r²SCAN+D4 predicts that the neutral Se_{S} defect (next to 1 Hg and 3 Zn) in Hg2Zn3S4Se in Cm (30-atom supercell, elemental reference states) has an E_form of 0.2 eV. PET-OMat-S (machine-learned potential) predicts that the neutral Vac_{As} defect (site 6 of 7) in GaAl6As7 in Cm (42-atom supercell, elemental reference states) has an E_form of 3.7 eV. GGA-PBE predicts that the neutral Ge_{Si} defect (next to 1 Ge and 3 Si) in SnSi3Ge4 in Pm (32-atom supercell, elemental reference states) (remark: doubtful) has an E_form of -0.1 eV. GGA-PBEsol predicts that the neutral Vac_{Zn} defect (next to 1 Se and 3 Te) in Zn2SeTe in R3m (28-atom supercell, elemental reference states) has an E_form of 2.0 eV. rev-vdW-DF2 predicts that the neutral Vac_{Se} defect (next to 3 Ti) in WTiSe4 in P-6m2 (24-atom supercell, elemental reference states) has an E_form of 1.5 eV. GGA-PBE predicts that the neutral N_{i} defect in In5BN6 in Cm (36-atom supercell, elemental reference states) has an E_form of 2.1 eV. GGA-PBEsol predicts that a neutral B vacancy in NdB6 in Pm-3m (28-atom cell, B-rich) (remark: doubtful: the run may have ended in a false, metastable or unconverged electronic or spin state) has an E_form of 2.8 eV. SevenNet-0 (machine-learned potential) gives the neutral Sn_{Si} defect (site 2 of 5) in SnSi5 in P2/m (24-atom supercell, Sn-rich conditions) an E_form of 0.6 eV. SevenNet-0 (machine-learned potential) gives the neutral F_{i} defect in SnGe2 in P3m1 (24-atom supercell, Ge-rich conditions) an E_form of -2.0 eV. GGA-PBEsol predicts that the neutral Vac_{O} defect (site 1 of 4) in Ti2GeSiO8 in C2 (24-atom supercell, elemental reference states) has an E_form of 3.7 eV. r²SCAN predicts that the neutral Vac_{Nb} defect (3-fold site) in Ti2NbAlC2 in P3m1 (48-atom supercell, elemental reference states) (remark: doubtful: it includes the strain energy of another functional's geometry) has an E_form of 5.0 eV. optB86b-vdW predicts that the neutral C_{Ge} defect in Si4Ge3C in P-43m (32-atom supercell, elemental reference states) (remark: doubtful: it includes the strain energy of another functional's geometry) has an E_form of 0.9 eV. r²SCAN predicts that a neutral Zn vacancy (site 3 of 3) in Zn3TeO6 in R3 (40-atom cell, from the pure elements) has an E_form of 6.1 eV. SevenNet-l3i5 (machine-learned potential) predicts that the neutral Vac_{Y} defect in YAlO3 in Imma (40-atom supercell, elemental reference states) has an E_form of 11.9 eV. PET-OMAD-S (machine-learned potential) predicts that the neutral Vac_{C} defect in TiHfCN in R3m (28-atom supercell, elemental reference states) has an E_form of 1.8 eV. GGA-PBE predicts that the neutral Vac_{Pb} defect (next to 3 Se and 3 Te) in Pb3SeTe2 in P-3m1 (24-atom supercell, elemental reference states) has an E_form of 2.0 eV.